Computed values

r²SCAN predicts that monoclinic TiPd$_{3}$Zn in C2/m, monoclinic has a shortest Pd–Zn distance of 2.60 Å, a shortest Ti–Pd distance of 2.68 Å and a shortest Pd–Pd distance of 2.69 Å.
r²SCAN predicts that orthorhombic Sr$_{2}$MgIrGa$_{2}$ in Ibam, orthorhombic has a shortest Ir–Ga distance of 2.53 Å, a shortest Mg–Ga distance of 2.76 Å and a shortest Sr–Ga distance of 3.15 Å.
r²SCAN+rVV10 predicts that monoclinic SmDyBr$_{3}$ in C2/m, monoclinic has a shortest Sm–Br distance of 2.88 Å and a shortest Dy–Br distance of 2.89 Å.
r²SCAN+rVV10 predicts that H in Pa-3 has a shortest H–H distance of 0.74 Å.
r²SCAN predicts that V4WRu5 in P4/mmm has a shortest V–Ru distance of 2.51 Å and a shortest W–Ru distance of 2.81 Å.
r²SCAN predicts that tetragonal FeNi$_{2}$Rh in I$\bar{4}$m2, tetragonal has a shortest Fe–Ni distance of 2.55 Å, a shortest Fe–Rh distance of 2.55 Å and a shortest Ni–Ni distance of 2.55 Å.
r²SCAN+rVV10 predicts that rhombohedral K$_{4}$Ac$_{3}$NpTe$_{8}$ in R$\bar{3}$m, rhombohedral has a shortest Np–Te distance of 3.22 Å, a shortest Ac–Te distance of 3.32 Å and a shortest K–Te distance of 3.51 Å.
r²SCAN+rVV10 gives trigonal LiGeSbTe$_{3}$ in P3m1, trigonal a shortest Ge–Te distance of 2.88 Å, a shortest Li–Te distance of 2.96 Å and a shortest Sb–Te distance of 3.05 Å.
r²SCAN gives tetragonal Mg$_{2}$Pt$_{4}$Cu$_{2}$B in I4/mmm, tetragonal a shortest Pt–B distance of 2.06 Å, a shortest Cu–B distance of 2.07 Å and a shortest Mg–Pt distance of 2.79 Å.
r²SCAN+rVV10 predicts that MnH2Se2 in C2/m has a shortest H–H distance of 0.75 Å and a shortest Mn–Se distance of 2.47 Å.
r²SCAN predicts that tetragonal Rh$_{2}$CuZn$_{3}$ in P4/mmm, tetragonal has a shortest Rh–Zn distance of 2.55 Å and a shortest Cu–Zn distance of 2.56 Å.
r²SCAN predicts that Ba2Sr8Ca in C2/m has a shortest Sr–Ca distance of 4.03 Å, a shortest Sr–Sr distance of 4.14 Å and a shortest Ba–Sr distance of 4.24 Å.
r²SCAN gives orthorhombic Y$_{2}$Pd$_{4}$Al$_{3}$ in Cmce, orthorhombic a shortest Pd–Al distance of 2.54 Å and a shortest Y–Pd distance of 2.98 Å.
r²SCAN gives cubic Sc$_{4}$RhAg in F$\bar{4}$3m, cubic a shortest Sc–Rh distance of 2.66 Å, a shortest Ag–Ag distance of 2.95 Å and a shortest Sc–Ag distance of 2.97 Å.
r²SCAN predicts that tetragonal SrNiGe$_{3}$ in I4mm, tetragonal has a shortest Ni–Ge distance of 2.37 Å and a shortest Sr–Ge distance of 3.20 Å.
r²SCAN+rVV10 predicts that Ca3PuBr8 in R-3m has a shortest Ca–Br distance of 2.89 Å and a shortest Pu–Br distance of 3.00 Å.
r²SCAN+U+rVV10 gives MnNpBr6 in R-3 a shortest Mn–Br distance of 2.68 Å and a shortest Np–Br distance of 2.77 Å.
r²SCAN gives SrRhAuGa2 in P4/nmm a shortest Rh–Ga distance of 2.47 Å, a shortest Au–Ga distance of 2.64 Å and a shortest Sr–Rh distance of 3.30 Å.
r²SCAN+rVV10 predicts that monoclinic Rb$_{3}$LaSb$_{2}$Te$_{6}$ in C2/m, monoclinic has a shortest Sb–Te distance of 3.10 Å, a shortest La–Te distance of 3.23 Å and a shortest Rb–Te distance of 3.58 Å.
r²SCAN+U gives monoclinic Li$_{2}$Co(CO$_{3}$)(SO$_{4}$) in P2$_{1}$/m, monoclinic a shortest C–O distance of 1.26 Å, a shortest S–O distance of 1.47 Å, a shortest Li–O distance of 1.98 Å and a shortest Co–O distance of 2.06 Å.
r²SCAN+rVV10 predicts that Ba7InBi2O2 in I4/mmm has a shortest Ba–O distance of 2.67 Å, a shortest Ba–Bi distance of 3.55 Å and a shortest Ba–In distance of 3.78 Å.
r²SCAN gives Zr4IrGa in I422 a shortest Ir–Ga distance of 2.70 Å and a shortest Zr–Ir distance of 2.85 Å.
r²SCAN predicts that tetragonal Pa$_{2}$Co$_{4}$GaP$_{3}$ in P$\bar{4}$m2, tetragonal has a shortest Co–P distance of 2.19 Å, a shortest Co–Ga distance of 2.32 Å and a shortest Pa–P distance of 2.96 Å.
r²SCAN+rVV10 gives RbLi3Hg4Br12 in #155 a shortest Hg–Br distance of 2.54 Å, a shortest Li–Br distance of 2.65 Å and a shortest Rb–Br distance of 3.50 Å.
r²SCAN gives tetragonal MgHgS$_{2}$ in I$\bar{4}$2d, tetragonal a shortest Mg–S distance of 2.45 Å and a shortest Hg–S distance of 2.57 Å.
r²SCAN+rVV10 predicts that trigonal YbCd(OH)$_{2}$Br$_{2}$ in P3m1, trigonal has a shortest O–H distance of 0.97 Å, a shortest Cd–O distance of 2.31 Å, a shortest Yb–O distance of 2.32 Å and a shortest H–Br distance of 2.68 Å.
r²SCAN gives orthorhombic WMoRuIr in Pmmm, orthorhombic a shortest Mo–Ru distance of 2.74 Å and a shortest W–Ir distance of 2.74 Å.
r²SCAN gives K2CuP2O7 in Pnma a shortest P–O distance of 1.49 Å, a shortest Cu–O distance of 1.94 Å and a shortest K–O distance of 2.60 Å.
r²SCAN+U gives rhombohedral K$_{2}$NiP$_{2}$O$_{6}$ in R$\bar{3}$m, rhombohedral a shortest P–O distance of 1.53 Å, a shortest Ni–O distance of 2.09 Å and a shortest K–O distance of 2.81 Å.
r²SCAN gives orthorhombic Sc$_{2}$Pt$_{4}$AlSi in Amm2, orthorhombic a shortest Pt–Si distance of 2.48 Å, a shortest Pt–Al distance of 2.52 Å, a shortest Sc–Al distance of 2.83 Å and a shortest Sc–Si distance of 2.84 Å.
r²SCAN gives cubic ZrCoPdAl in F$\bar{4}$3m, cubic a shortest Co–Al distance of 2.72 Å, a shortest Pd–Al distance of 2.72 Å and a shortest Zr–Co distance of 2.72 Å.
r²SCAN predicts that tetragonal CaMg$_{2}$In$_{5}$ in I4/mmm, tetragonal has a shortest Mg–In distance of 3.11 Å and a shortest Ca–In distance of 3.28 Å.